{"compound": "Mg substituting for Sc at the Σ11 (113)[1-10] symmetric tilt grain boundary of L1₂ Al3Sc", "system": "solute coverage of 0.9 nm⁻²", "method": "r²SCAN", "shortest Mg-Al distance [Å]": 2.82, "shortest Mg-Sc distance [Å]": 2.87, "Bader charge of the Mg solute [e]": 1.50, "expansion normal to the boundary, relative to the clean one [Å]": -0.02}
{"compound": "bare Ru(0001)", "system": "band of the symmetric Ru-F stretch of F bonded to three Ru (one mode per cell) at the reacting site before the step WF5* → WF4* + F* (earlier: WF6 dissociates at its bond to F), 1.0 nm² cell", "method": "GGA-PBEsol", "remark": "not checked against measurements", "infrared intensity (per cell, field normal to the surface) [km/mol]": 4.8}